At the WC level, trigonal SnGe2SeTe2 [P-3m1, no. 164] ((11-20) plane strained biaxially by +3%) shows a density of electronic states g(E) within roughly 0.2 eV on either side of the Fermi level of 0.034 states/eV per atom.
At the vdW-DF-cx level, orthorhombic Hf3AlN2 [Immm, no. 71] shows a calculated band gap of 0.00 eV.
According to PBEsol, hexagonal NaBeAs [P63/mmc, no. 194] ((10-10) plane strained biaxially by -1%) has a frequency of the lowest Γ-point optical mode (negative values denote imaginary frequencies) of 68.89 cm-1, a mean high-frequency relative permittivity of 8.405 and a directionally averaged long-wavelength refractive index of 2.899.
According to PBEsol, MnPd4Cu3Ni [Fmm2] (at 4 GPa) has an a-axis length of 3.742 Å, a unit-cell parameter b of 11.05 Å, a c lattice constant of 11.01 Å, a theoretical density of 10.65 g/cc, a ⟨dNN⟩ of 2.528 Å and a minimum first-shell coordination distance d_min of Pd of 2.501 Å.
According to r2SCAN, orthorhombic Y3NbO7 [Cmcm, no. 63] ((001) plane strained biaxially by +1.6%) has a directionally averaged hole effective mass (harmonic mean) of 2.001 m_e, an E_strained − E_unstrained of 5.842 meV per atom and an average of the two in-plane principal stresses (tension taken as positive) of 4.366 GPa.
According to PBEsol, Zr6RuS [P-1] has a bulk modulus B of 117 GPa.
According to optB88-vdW, monoclinic LaGaSe2 [Cm, no. 8] has a calculated band gap of 0.41 eV.
At the PBEsol+DMFT level, orthorhombic PdPt2AgO6 [Cmmm, no. 65] ((001) plane strained biaxially by +0.8%) shows a calculated band gap of 0.00 eV.